Task: estimate the MACE-MPA-0 (machine-learned potential) result for MnO₂ [Pnnm] (under uniaxial strain of +1% in the [001] direction) (remark: doubtful).
Answer: ΔE vs. the undeformed cell 0.825 meV/atom and uniaxial tensile stress (negative in compression) 2.736 GPa

Q: What does GGA-PBEsol give for BaSnS3 [P63/mmc] (remark: doubtful: the gap is so narrow that the bands may be inverted)?
A: The CBM effective mass is 0.44 mₑ.